First-principles data

r2SCAN run on monoclinic hafnia, H–Mg defect pair (H_i–Mg_Hf), net spin moment: 0 μB for charge +1, 1 μB for charge 0 (remark: one charge is never the lowest (negative U); such energies were too low in their lab check) finished: vertical emission energy for radiative electron capture at charge state +1 = 0.24 eV
HSE06 on r2SCAN geometries run on reconstructed amorphous SiO2 with OH, plus 4.1 HF per nm², recoil ejection of H2O from the surface, outward-normal kick to the whole H2O, not covalently bound to the surface, H topmost, 1.45 nm² surface cell at 0 K (remark: not checked against measurements; a learned potential made the glass) finished: ΔE for removal of neutral H2O to infinity (all atoms frozen) = 0.73 eV
r2SCAN ΔSCF on r2SCAN+rVV10 geometries run on adsorbate-free Ir(111), F atom (bonded to Ir of the surface) of the adsorbed product of the step WF6 → WF5* + F*, 0.98 nm⁻² coverage (remark: its lab check passed, but had no case like this; the product may have lower forms) finished: F 1s core-level binding energy relative to E_F (calibrated against one experimental peak) = 681.73 eV
PBEsol ΔSCF on r2SCAN+rVV10 geometries run on bare hexagonal La2O3(0001), O atom (bonded to C; O-C 1.14 Å) of intact adsorbed Mo(CO)6, coverage 0.83 per nm² (remark: its lab check passed, but had no case like this; a bond of the surface opens; a little less sure, as it converged slowly) finished: O 1s binding energy (referenced to the vacuum level of the adsorbate-free surface, calibrated to one measured line) = 538.00 eV
one-shot HSE06 on r2SCAN+rVV10 orbitals and geometries run on a free-standing (111) film of 5 cation layers cut from non-polar orthorhombic (Pbcn) ZrO2, indexed on a 5.0 × 5.6 × 5.2 Å cell, with 1 HF taken up on each face per 48 Å² cell (remark: not checked against measurements; the Pbcn crystal isn't quite a minimum; it may have no barrier to the lower form; sensitive to the arrangement of H; only metastable; the k-mesh can miss a band edge) finished: bulk-referenced EA on the higher-vacuum-level side of the slab = 2.27 eV, electron affinity measured from the bulk E_C to the lower of the two surface vacuum levels = 1.72 eV
r2SCAN run on amorphous Ga-Zn-O with Ga:Zn = 5:1, Ga atom (bonded to 4 O; 3.28 Å from the defect) at an O vacancy (charge 0; the missing O was bonded to 2 Ga and 1 Zn; nearest metals Ga at 1.2 Å, Ga at 1.6 Å, Zn at 2.5 Å, Ga at 3.1 Å and Ga at 3.3 Å) (remark: not checked against measurements; a learned potential made the glass; with the core hole its sign may differ) finished: initial-state Ga 1s core-level shift (CLS) from the mean Ga binding energy in the defect-free film = 0.14 eV, ΔE_B(Ga 1s, initial state) with respect to the same site in the defect-free cell = -0.12 eV
HISS run on α-aluminum oxide (space group R-3c), In dopant on an Al site (In_Al), net spin moment: 1 μB for charge -1, 0 μB for charge -2 (remark: one charge is never the lowest (negative U); such values missed their lab check) finished: E_rel (q = -1, from the q = -2 geometry) = 1.58 eV, Huang–Rhys factor S for relaxation in charge state -1 from the geometry of charge state -2 = 33, effective phonon frequency ħΩ for charge state -1 in the -1/-2 configuration coordinate diagram = 41 meV, E_rel (q = -2, from the q = -1 geometry) = 1.50 eV, Huang–Rhys factor S for relaxation in charge state -2 from the geometry of charge state -1 = 32, effective phonon frequency ħΩ for charge state -2 in the -1/-2 configuration coordinate diagram = 39 meV
r2SCAN+rVV10 on rescaled rev-vdW-DF2 geometries run on layer of atomic F on stepped Rh(211), 5.6 F atoms per nm² (remark: the same calculation in rev-vdW-DF2 missed its lab check on pure metals; the slab may have a lower magnetic state) finished: mean E_ads per F from HF(g) with release of ½ H2(g), negative for exothermic adsorption = -0.40 eV
r2SCAN run on Ag (space group Fm-3m), C trapped at a vacancy, C next to 6 Ag finished: minimum C-Ag distance = 2.16 angstrom, distance from C to the nearest occupied ideal Ag lattice site = 2.03 angstrom, distance from C to the nearest Ag vacancy = 3.5 angstrom
harmonic transition-state theory on RPBE//rev-vdW-DF2 run on the reaction Ru(CH2CHCH2)2(cod)* + O* → Ru(CH2CHCH2)(cod)* + CH2CHCH2O* on Ru(0001) precovered with 7.5 O per nm², 1.59 nm² cell, cod: 1,5-cyclooctadiene (remark: the barrier may be too high, as the path starts above the reactants' lowest state; only an estimate, as no saddle converged; may be too fast, as any rise to the separated fragments isn't counted) finished: log10 of the forward rate constant in site⁻¹ s⁻¹ at 200 °C and unit coverages = -8.6, log10 of the forward rate constant in site⁻¹ s⁻¹ at 300 °C and unit coverages = -4.8, log10 of the forward rate constant in site⁻¹ s⁻¹ at 400 °C and unit coverages = -2.2
HSE06//r2SCAN+rVV10 run on HBr-adsorbed GaN(10-10) (surface density 4.1 HBr nm⁻², no preadsorbed species), removal of one surface atom as GaBr3(g), lateral cell area of 0.99 nm² (remark: not checked against measurements; an upper bound) finished: removal energy of the most easily removed site found, with surface species providing any ligands = 8.07 eV
PBEsol run on amorphous InGaZnO4 with 6.9 OH/nm², band of the bend of OH bonded to Ga and W (mixed with the symmetric Ga-O stretch of OH bonded to Ga and W; the 2nd highest in wavenumber of 3 such; one mode per cell) at the reacting site after the step O-WF5* + H2O → O-WF4(OH)* + HF (earlier: WF6 binds at O-H and loses F as HF), lateral cell size 1.2 nm² (remark: such values missed their lab check in r2SCAN+rVV10; one small patch, and a learned potential made the glass; the product may have lower forms) finished: harmonic wavenumber = 682 cm-1